Crystal	Symmetry	System	Method	Remark	Result
amorphous indium gallium zinc oxide with an atomic ratio of In:Ga:Zn = 3:1:1	-	O atom (bonded to 2 In and 2 Ga at 1.93 to 2.27 Å), quenched, defect-free, sample ID 1	DFT-r2SCAN	such values missed their lab check; a learned potential made the glass	quadrupole coupling C_Q of ¹⁷O 2.61 MHz; field-gradient asymmetry η 0.61
gaseous Zn(MeCp)	-	name: (methylcyclopentadienyl)zinc	binary-encounter-Bethe (BEB) theory on Hartree-Fock orbitals with an ωB97M-V threshold	not checked against measurements	total electron-impact ionization cross section at 50 eV 15.6 Å²; total electron-impact ionization cross section at 70 eV 16.4 Å²; total electron-impact ionization cross section at 100 eV 15.9 Å²; total electron-impact ionization cross section at 200 eV 12.8 Å²; total electron-impact ionization cross section at 500 eV 7.78 Å²; total electron-impact ionization cross section at 1000 eV 4.82 Å²
SiH2Cl adspecies on the Si termination of Mo5Si3(110)	-	-	rev-vdW-DF2	some starts fell apart, so it may be short-lived	net Bader charge on the adsorbate -0.28 e; work function change on adsorption (one adsorbate per 1.01 nm²) 0.21 eV; highest harmonic wavenumber of the adsorbate 2115 cm-1
missing O atom with N added, near the boundary of amorphous HfO2 on amorphous InGaZn4O7	-	depth in a-InGaZn4O7 = 6.7 Å, relative to interface 1	HISS	one site in one model; a lower structure may be missing; includes a wider rearrangement of the stack; not checked against measurements	passivation reaction energy (negative if exothermic) exchanging atoms with N2 molecules (Fermi level at mid-gap of amorphous InGaZn4O7) 3.37 eV; passivation reaction energy (negative if exothermic) from NH3, releasing 3/2 H2 (Fermi level at mid-gap of amorphous InGaZn4O7) 4.59 eV
gas-phase dissociative ionization e⁻ + Ga(CH2Ph)Cl2 → GaCl2⁺ + CH2Ph + 2 e⁻	-	-	PBE0-D3(BJ)//ωB97X-D3(BJ)	not checked against measurements	thermochemical threshold energy at 0 K 10.73 eV
bare TiN(100) versus amorphous Si3N4 with 4.3 NH2 and 4.3 NH per nm²	-	initial uptake of RuO4 after the inhibitor ethanol (100 Pa; a layer with a one-molecule gap in each cell wherever it stays), precursor at 10 Pa	transition-state theory on rev-vdW-DF2//r²SCAN+rVV10 (no better than guessing on published processes)	this method missed its lab check on sticking probabilities; first steps on ideal surfaces, not a film's selectivity; one patch of a glass that a learned potential made; the slab has a lower form; this approach missed its lab check on selectivity; uptake on Si3N4 is rough; uptake on TiN(100) is rough	log10 of the uptake rate on TiN(100) over that on Si3N4 (150 °C) 9.5; log10 of the uptake rate on TiN(100) over that on Si3N4 (250 °C) 9.0
amorphous SrTiO3	-	reaction Sr-O + H2O → Sr-OH + H-O of one molecule with one Sr-O bond, at the bond with the lowest transition state found	r²SCAN+rVV10	barely checked against measurements; a learned potential made the glass; probably about 0.2 eV too low, to judge by coupled cluster on molecules; the search is unsure in glasses with a metal; the attacked bond doesn't fully break	activation barrier (from the molecule's lowest state beside the bond) 0.03 eV
ZrAu3	Pmmn, No. 59	after r2SCAN structural relaxation, unit cell with a < c < b	r²SCAN + Boltzmann transport with a constant mean free path	this method missed its lab check; the mean Hall coefficient's sign depends on the scattering that is assumed; the bands' parts of the mean Hall coefficient nearly cancel, so unequal scattering could change even its sign; so anisotropic that a polycrystal's value can lie far from the mean	ordinary weak-field Hall coefficient at 295 K (negative if electron-like) (field along a) -0.643 ×10⁻¹⁰ m³/C; ordinary weak-field Hall coefficient at 295 K (negative if electron-like) (field along b) 0.453 ×10⁻¹⁰ m³/C; ordinary weak-field Hall coefficient at 295 K (negative if electron-like) (field along c) 0.535 ×10⁻¹⁰ m³/C; ordinary weak-field Hall coefficient at 295 K (negative if electron-like) (averaged over directions) 0.115 ×10⁻¹⁰ m³/C